First-principles data

S substituting for Co at the coincidence interface of Si-terminated CoSi2(111) with Ta-terminated WC-type TaN(0001), one solute atom per 0.86 nm², matched at 7:12 surface cells, rotated by 10.9°, TaN strained by -2.2% and -2.2% by r2SCAN (remark: not checked against measurements; an idealized interface, with no sites tried inside the TaN; the conductor would break within itself first) => surface segregation energy from a substitutional site in bulk CoSi₂ to the TaN fracture surface (negative if favorable) -4.36 eV
S substituting for Co at the coincidence interface of Si-terminated CoSi2(111) with two sheets of graphene, one solute atom per 1.10 nm², matched at 3:7 surface cells, rotated by 10.9°, graphene strained by 0.1% and 0.1% by r²SCAN+rVV10 (remark: not checked against measurements; an idealized interface, with no sites tried inside the graphene) => free-surface segregation energy from a substitutional site in bulk CoSi2 (negative if bound) (solute on the graphene fracture surface) 2.25 eV
S substituting for Si at the coincidence interface of Si-terminated CoSi2(111) with N-terminated wurtzite AlN(000-1), one solute atom per 1.10 nm², matched at 9:13 surface cells, rotated by 13.9°, AlN strained by 0.7% and 0.7% by r2SCAN (remark: not checked against measurements; an idealized interface, with no sites tried inside the AlN; the conductor would break within itself first) => free-surface segregation energy (substitutional, bulk CoSi₂ reference, solute on the CoSi₂ fracture face, negative = binding) -2.08 eV
S substituting for Si at the coincidence interface of Si-terminated CoSi2(111) with bcc Ta(110), one solute atom per 1.22 nm², matched at 5:8 surface cells, rotated by 24.7°, Ta strained by 0.5% and -1.5% by r2SCAN (remark: not checked against measurements; an idealized interface, with no sites tried inside the Ta; the conductor would break within itself first) => free-surface segregation energy from a substitutional site in bulk CoSi2 (negative if bound) (solute on the Ta fracture surface) -3.14 eV
Cl substituting for Co at the coincidence interface of Si-terminated CoSi2(111) with β-Si3N4(0001), one solute atom per 0.49 nm², matched at 4:1 surface cells, rotated by 0°, Si3N4 strained by -1.2% and -1.2% by r2SCAN (remark: not checked against measurements; an idealized interface, with no sites tried inside the Si3N4; may not be fully relaxed; the fracture surfaces are metastable; includes a transfer of charge that parted faces wouldn't have) => surface segregation energy from a substitutional site in bulk CoSi₂ to the Si₃N₄ fracture surface (negative if favorable) -3.46 eV
P_Si at the CoSi₂(111)/Ti(0001) coincidence interface (Si-terminated CoSi₂), one solute atom per 0.86 nm², matched at 7:12 surface cells, rotated by 10.9°, Ti strained by -2.2% and -2.2% by r2SCAN (remark: not checked against measurements; an idealized interface, with no sites tried inside the Ti; the partner has distorted; the fracture surfaces are metastable; the host has moments that may be an artifact; the interface was relaxed in a higher electronic state; the conductor would break within itself first) => free-surface segregation energy (substitutional, bulk CoSi₂ reference, solute on the CoSi₂ fracture face, negative = binding) -0.87 eV